Computed values

Formula, Symmetry, Case, Theory, Result
Sc₅Si₂Bi, I4/mcm, -, r²SCAN, mean atoms-in-molecules (AIM) charge on Sc 1.28 e; mean atoms-in-molecules (AIM) charge on Si -2.14 e; mean atoms-in-molecules (AIM) charge on Bi -2.13 e
Sr₅Zn₂Sn₅, C2/m, -, r²SCAN, enthalpy of formation -0.60 eV/atom
WMo₅Rh₆, Cmmm, -, r²SCAN, avg. Bader vol. (W) 14.1 Å^3; avg. Bader vol. (Mo) 13.4 Å^3; avg. Bader vol. (Rh) 15.5 Å^3
NiCrO₄, Cmcm, -, r²SCAN+U, mean atoms-in-molecules (AIM) charge on Ni 1.44 e; mean atoms-in-molecules (AIM) charge on Cr 2.21 e; mean atoms-in-molecules (AIM) charge on O -0.91 e
Y₂Pt₂Cu, Immm, -, r²SCAN, perceptual lightness L* 74; a* coordinate in CIELAB color space 6; CIELAB b* 1; colour coordinate C* (CIELAB) 6
TiB, Pnma, -, r²SCAN, plasma energy 4.45 eV; Fermi velocity vF (rms) 4.19 ×10⁵ m/s; ρλ 10.6 ×10⁻¹⁶ Ω m²; smallest principal plasma frequency 3.32 eV; highest plasma frequency ωp in any direction 5.95 eV; ρ × λ (best axis) 5.94 ×10⁻¹⁶ Ω m²
Tl₂CuCrSe₄, C2/c, -, r²SCAN+rVV10, volume 25.6 Å³ per atom
C₄H₆NiO₆, P2₁/c, -, r²SCAN+U+rVV10, K0 16 GPa
YCrSi2, Cmcm, -, r²SCAN, shortest Si–Si bond length 2.32 Å; nearest-neighbour bond length d(Cr–Si) 2.47 Å; nearest-neighbour bond length d(Y–Si) 3.04 Å
Ba2Ti6O11N2, Cm, -, r²SCAN, avg. Bader vol. (Ba) 23.7 Å^3; avg. Bader vol. (Ti) 7.0 Å^3; avg. Bader vol. (O) 13.7 Å^3; avg. Bader vol. (N) 13.4 Å^3
Na₆VBr₈, Fm-3m, -, r²SCAN+U+rVV10, volume 26.6 Å³ per atom
LaCdSbO, P4/nmm, recoil-free γ-ray resonance absorption by antimony-121, r²SCAN, Sb isomer shift relative to InSb 0.34 mm/s; Sb quadrupole coupling constant -4.73 mm/s; Vzz at the Sb nucleus 10.8 ×10²¹ V/m²; (Vxx − Vyy)/Vzz at the Sb site 0.00
YCo₂Al, Pmma, -, r²SCAN, shortest Co–Co bond length 2.43 Å; nearest-neighbour bond length d(Co–Al) 2.56 Å; nearest-neighbour bond length d(Y–Co) 2.82 Å
Ag₃TeS₃I, R3m, -, r²SCAN+rVV10, mean atoms-in-molecules (AIM) charge on Ag 0.41 e; mean atoms-in-molecules (AIM) charge on Te 1.13 e; mean atoms-in-molecules (AIM) charge on S -0.64 e; mean atoms-in-molecules (AIM) charge on I -0.42 e
ZrNi₅P₂, Immm, -, r²SCAN, mean atoms-in-molecules (AIM) charge on Zr 1.78 e; mean atoms-in-molecules (AIM) charge on Ni -0.08 e; mean atoms-in-molecules (AIM) charge on P -0.69 e
PbIn₂Cl₄, Pbam, -, r²SCAN + spin-orbit coupling, valence-band spin splitting 0.00 meV; spin-splitting parameter α of the valence band 0.00 eV Å; magnitude of the conduction-band spin splitting 0.00 meV; linear spin-splitting coefficient of the conduction band 0.00 eV Å